DFT results

r²SCAN run on AlRh4La2Ge3 in #115, neutral aluminum vacancy, relative to the pure elements, supercell of 40 atoms finished: formation energy = 1.7 eV
GGA-PBEsol run on LuF3 in #221, oxygen-for-fluorine substitution, substituted fraction x = 1/24 finished: substitution energy = 4.3 eV
r²SCAN run on Sr4Ir2CdIn3 in Cm finished: density of states within about 0.4 eV of the Fermi level = 0.603 states/eV per atom, energy of mixing from Sr2IrCd2 and Sr2IrIn2 in the C2/m structure = 11.45 meV/atom
GGA-PBEsol run on ordered HfSn0.5Ge0.5O4 in #119 finished: bulk modulus = 205 GPa
GGA-PBEsol run on VRh3 in P63/mmc, (0001) surface, 6.4 Å film finished: work function = 5.1 eV
GGA-PBEsol run on InBa3Sb2O9 in #164 finished: elastic constant C33 = 241.3 GPa, elastic constant C44 = 83.32 GPa, Poisson's ratio (Hill average) = 0.259
vdW-DF-C09 run on Rh7Sc3P4 in #12, neutral scandium vacancy (14-fold site), 28-atom simulation cell finished: density of states within about 0.4 eV of the Fermi level = 0.514 states/eV per atom
MACE-MPA-0 (machine-learned potential) run on Al5BN3As3 in #156, selenium-for-arsenic substitution (site 3 of 3), substituted fraction x = 1/12 finished: substitution energy = -0.1 eV